Computed values

CsCo<sub>4</sub>Ge<sub>3</sub> (P4/mmm) by r²SCAN+rVV10 → formation energy 0.13 eV/atom
Ga11AlO18 (P3), interstitial H by the study of a defect in DD-RSH-CAM (with r²SCAN+rVV10's lattice and size correction) → interstitial hydrogen's donor level below the conduction-band bottom, by DD-RSH-CAM 0.25 eV, defect's acceptor level by DD-RSH-CAM, above the valence-band top 6.01 eV, defect's deepest level by DD-RSH-CAM, from the nearer band edge 0.25 eV, formation energy of interstitial H⁺ at the valence-band top, from H2 gas, by DD-RSH-CAM -3.06 eV
ZnRe<sub>2</sub>N<sub>4</sub> (P6<sub>3</sub>/mmc) by r2SCAN meta-GGA → bulk modulus 220 GPa
TiFe<sub>24</sub>Zn<sub>7</sub> (Cm) by r2SCAN meta-GGA (remark: the magnetic order is undecided) → magnetic moment 1.95 μB/atom